Calculated properties

ScTaB$_4$ (Pmmm), Zr atom occupying a Sc lattice site, 1 of 4 replaced by PBEsol => substitution energy 0.11 eV
Ge3Sn (P3m1), Ga substituting for Ge (next to 1 Ge and 3 Sn), 1 in 27 by PET-OMAD-S (machine-learned potential) => substitution energy 0.17 eV
ordered Mg$_{0.25}$Zn$_{0.75}$O (P3m1), Y atom occupying a Mg lattice site, 1 of 4 replaced by PET-MAD-S 1.6 (machine-learned potential) => substitution energy -0.78 eV
MoRe$_3$S$_4$Te$_4$ (R3m), As atom occupying a Te lattice site (next to 3 Re), 1 of 8 replaced by PET-OMAD-S (machine-learned potential) => substitution energy 0.46 eV
NaLiAl$_2$O$_4$ (C2/m), Ba atom occupying a Na lattice site, 1 of 4 replaced by PBE+D3(BJ) (remark: doubtful: it includes the strain energy of another functional's geometry) => substitution energy 4.74 eV
W$_2$MoGeSi$_5$ (P1), In atom occupying a Ge lattice site, 1 of 4 replaced by r2SCAN+SOC (remark: doubtful: it includes the strain energy of another functional's geometry) => substitution energy 1.48 eV
ordered In$_{0.8}$Ga$_{0.2}$As (Cm), Cd atom occupying an In lattice site (site 4 of 4), 1 of 12 replaced by r2SCAN (remark: doubtful) => substitution energy 0.95 eV
In$_2$Al$_3$As$_4$Sb (Cm), Te atom occupying an As lattice site (site 4 of 4), 1 of 12 replaced by SevenNet-l3i5 (machine-learned potential) => substitution energy 0.17 eV
PbSe (Cmcm), Bi atom occupying a Se lattice site, 1 of 12 replaced by LDA => substitution energy 1.86 eV
P2-NaCoO$_2$, Zn atom occupying a Co lattice site, 1 of 8 replaced by AM05 (remark: doubtful: it includes the strain energy of another functional's geometry) => substitution energy -0.42 eV
molybdenite (MoS$_2$) (P6$_3$/mmc), Nb atom occupying a Mo lattice site, 1 of 8 replaced by PBE+D3(BJ) => substitution energy -0.47 eV
NaAlGe (P4/nmm), Bi atom occupying a Ge lattice site, 1 of 8 replaced by PET-MAD-S 1.6 (machine-learned potential) => substitution energy 0.43 eV